First-principles data

MnPdTi2O6 [R3] was studied in DFT-PBE, where its magnetic moment equals 0.5 μB/atom. Within DFT-PBEsol, AlNbCo6 [P4/mmm] is found to have a magnetic moment of 0.2 μB/atom. tetragonal AlFeLa2O6 [P4/mmm, #123] was studied in RPBE, where its magnetic moment equals 0.3 μB/atom. corundum-type chromia (at 7.5 GPa) was studied in rev-vdW-DF2, where its magnetic moment equals 0.0 μB/atom. hexagonal Mn2In2N3Cl3 [P-6m2, #187] was studied in DFT-HSE06, where its magnetic moment equals 0.7 μB/atom. Within DFT-r2SCAN, trigonal Mn2PdCo3 [P3m1, #156] (+4.5% shear strain between [0001] and [11-20]) is found to have a magnetic moment of 1.6 μB/atom. rhombohedral Co3BiCr2O8 [R-3m, #166] was studied in PBE+U, where its magnetic moment equals 0.3 μB/atom. Co2Ge [Pnma] (+2% biaxial strain in the (010) plane) was studied in vdW-DF2, where its magnetic moment equals 0.4 μB/atom.